Simulation summary

Calculations on a two-dimensional structure of TiSnS₄ (P2/m) (1L) with vdW-DF-cx yield an electron work function of 6.2 eV.
Calculations on a (10-10)-oriented HfReSi surface (P-62m) (6.0 Å thick layer) with r2SCAN yield an electron work function of 4.3 eV.
Calculations on a (11-20)-oriented AgIn surface (P3m1) (4.7 Å thick layer) with LDA yield an electron work function of 4.4 eV.
With PBEsol, we obtain for a (10-10)-oriented HfWN₂ surface (P-3m1) (5.0 Å thick layer) an electron work function of 3.8 eV.
With PBE, we obtain for a (0 0 1)-oriented epsilon-FeSi surface (11.1 Å thick layer) (remark: doubtful) an electron work function of 4.6 eV.
Calculations on the (010) surface of Mo2AsP (Pmc21) (19.2 Å film) with PBE yield an electron work function of 3.5 eV.
With PBE, we obtain for a two-dimensional structure of TiSnSe₄ (P2/m) (2-layer) an electron work function of 5.7 eV.
In the lab, InSb (F-43m) shows a work function of 4.77 eV (300 K, photoelectric emission). With revPBE, we obtain for a (1 0 0)-oriented β-Sn-type InSb surface (11.9 Å thick layer) an electron work function of 4.2 eV.
Calculations on a (1 0 0)-oriented TiSi surface (Cmmm) (5.4 Å thick layer) with r2SCAN yield an electron work function of 3.9 eV.
With r2SCAN, we obtain for a (10-10)-oriented VMoN₂ surface (P-3m1) (7.2 Å thick layer) an electron work function of 4.4 eV.
Calculations on a (1 0 0)-oriented PdNiGeSi surface (Pmn2₁) (5.2 Å thick layer) with PBEsol yield an electron work function of 4.5 eV.
Calculations on the (100) surface of MoFeP (Pnma) (5.9 Å film) with PBE (remark: doubtful) yield an electron work function of 4.8 eV.
With LDA, we obtain for a two-dimensional structure of HfTiSe₄ (C2/m) (1L) an electron work function of 5.5 eV.
With PBEsol, we obtain for a (11-20)-oriented Sc₂In surface (P6₃/mmc) (7.5 Å thick layer) an electron work function of 3.9 eV.
Calculations on neutral antisite Bi on the Se sublattice (Bi_Se) (next to 3 Bi) in a sheet of BiSbSe₃ (in-plane strain εxx = εyy = +1.5%, 35 atoms per cell) with PBEsol (remark: doubtful) yield an electron work function of 5.4 eV.
With PBEsol, we obtain for a (0 0 1)-oriented MnP-type CoP surface (8.2 Å thick layer) an electron work function of 5.1 eV.